HSE06 hybrid DFT gives the (110) surface of Ir3Rh5 [P4/mmm] (5.7 Å film) a work function Φ of 5.11 eV.
r2SCAN meta-GGA predicts that the P<sub>Se</sub> defect (next to 2 Mo and 1 Zr) in a sheet of zirconium molybdenum selenide (ZrMoSe<sub>4</sub>) (1-in-24 replacement) (remark: doubtful: a missing or small moment may come from starting with too little spin, or none) has a work function Φ of 5.54 eV.
DFT (PBEsol) predicts that Mn3Ir [Pm-3m] has a cell volume per atom of 11.4 A^3/atom.
MS-PBEl gives tetragonal La<sub>2</sub>Au<sub>3</sub>GaAl<sub>4</sub> intermetallic [P-4m2, no. 115] a density of states within about 0.4 eV of the Fermi energy of 0.439 states/eV per atom.
BLYP gives the (100) surface plane of orthorhombic RbHS (rubidium bisulfide) [Cmcm, no. 63] (d<sub>slab</sub> = 9.8 Å) (remark: doubtful: it includes the strain energy of another functional's geometry) a surface energy of 0.10 J m-2.
BEEF-vdW predicts that the P<sub>B</sub> defect in AlB2-type chromium diboride (25% P-doped) has a density of states within about 0.4 eV of the Fermi energy of 0.558 states/eV per atom, a near-E<sub>F</sub> spin polarization of 12.74 %, a total spin moment per cell of 2.801 μ_B and a largest atomic spin magnetic moment of 1.675 μ_B.
DFT (PBEsol) predicts that tetragonal Pd<sub>4</sub>Ni intermetallic [I4/mmm, no. 139] has a near-E<sub>F</sub> spin polarization of -41.21 %, a Voigt–Reuss–Hill shear modulus of 70.15 GPa, a polycrystalline Young's modulus (Hill) of 188.9 GPa, an elastic stiffness c11 of 309.4 GPa, an elastic stiffness c12 of 127.2 GPa and an elastic stiffness c13 of 180.1 GPa.
DFT (PBEsol) gives the Mg<sub>Ag</sub> defect in tetragonal AgGaTe<sub>2</sub> (silver gallium ditelluride) [P-4m2, no. 115] (1-in-8 replacement) a theoretical gap between the highest occupied and lowest unoccupied levels of 0.000 eV.